Simulation summary

| formula | symmetry | system | method | remark | principal ²⁷Al hyperfine value (smallest in size) [MHz] | principal ²⁷Al hyperfine value (middle in size) [MHz] | principal ²⁷Al hyperfine value (largest in size) [MHz] |
|---|---|---|---|---|---|---|---|
| α-Al$_2$O$_3$ | - | Zr–Zr defect pair ($\mathrm{Zr_{Al}}$–$\mathrm{Zr_{Al}}$), charge -1, spin 1/2, about Ci symmetry, nucleus: Al with 6 O at 1.74 to 2.05 Å, 3.33 Å from the atom with the most spin, mean of 2 alike | HSE | the isotropic part lacks core polarization | 16.6 | 16.7 | 19.9 |
| wurtzite AlN | P63mc | O on N's site next to Ti on Al's site, charge -1, spin 3/2, about C1 symmetry, nucleus: Al with 4 N at 1.87 to 1.90 Å, 5.3 Å from the atom with the most spin | HSE | the isotropic part lacks core polarization | 7.71 | 7.82 | 9.30 |